First-principles data

Task: estimate the DFT-PBEsol result for SnC (P3m1) (+0.8% biaxial strain in the (0001) plane) (remark: doubtful).
Answer: mean electronic dielectric constant ε_∞ 10.30 and zero-frequency electronic refractive index (directional average) 3.210

Task: estimate the HSE06+D3(BJ) result for I2Cl (No. 1).
Answer: calculated band-gap energy 2.43 eV

Task: estimate the HISS+SOC result for K2CaPbO4 (P2/m) (remark: doubtful: the k-points may have missed a band edge, or a crossing of bands).
Answer: calculated band-gap energy 3.52 eV

Q: What does MACE-MPA-0 (machine-learned potential) give for In4NP2As (Cm) (remark: without LO-TO splitting)?
A: The highest optical phonon frequency at Γ is 459 1/cm.

Q: What does DFT-r2SCAN give for HgGaBr4 (P-1)?
A: The calculated E_g^dir is 2.911 eV.

Task: estimate the DFT-r2SCAN result for Hf2Mo (I4/mmm).
Answer: basal-plane resistivity scaling figure of merit (ρ_0λ) 6.643 10⁻¹⁶ Ω m² and ρ_0λ along c 10.20 10⁻¹⁶ Ω m²

Q: What does DFT-PBEsol give for Si6SnC2Ge3 (No. 42) (remark: doubtful: the gap is so narrow that the bands may be crossed or inverted)?
A: The calculated band-gap energy is 0.04 eV.

Task: estimate the HISS result for CaLa2ZrO6 (No. 148).
Answer: volume 14.8 Å3/atom

Q: What does DFT-r2SCAN give for FePt2Hg (No. 123) (on the lattice of FePt2Zn)?
A: The wavenumber of the lowest-lying optical phonon at the Brillouin zone centre (negative if imaginary) is 96.46 1/cm.

Task: estimate the DFT-PBEsol result for HfMo2N (No. 65) (remark: without LO-TO splitting).
Answer: highest optical phonon frequency at Γ 593 1/cm

Q: What does HSEsol give for MnRh (Pm-3m) (+1.6% biaxial strain in the (110) plane) (remark: without LO-TO splitting)?
A: The highest optical phonon frequency at Γ is 234 1/cm.

Q: What does MACE-MPA-0 (machine-learned potential) give for V7Pt (No. 229)?
A: The wavenumber of the lowest-lying optical phonon at the Brillouin zone centre (negative if imaginary) is 105.5 1/cm.